| Compound | Symmetry | Method | Result |
|---|---|---|---|
| C15 TiCo₂ | - | DFT-r2SCAN | Dsw 668 meV Å²; A_exch 15 pJ/m |
| CaMn₅O₇ | P2₁/m | DFT-HSE06 | calculated VBM–CBM gap 1.91 eV |
| AgScCr₂O₈ | I4̄m2 | DFT-r2SCAN | Ag c-axis RMS displacement at 298 K 0.095 Å; rms vibrational amplitude of silver in a direction perpendicular to c at 298 K 0.101 Å; Sc c-axis RMS displacement at 298 K 0.082 Å; rms vibrational amplitude of scandium in a direction perpendicular to c at 298 K 0.089 Å; Cr c-axis RMS displacement at 298 K 0.075 Å; rms vibrational amplitude of chromium in a direction perpendicular to c at 298 K 0.087 Å |
| MgCo2Ga | P4/mmm | r2SCAN with spin–orbit coupling | magnetic anisotropy energy density 2.12 MJ/m³; magnetocrystalline anisotropy energy 0.35 meV per magnetic atom |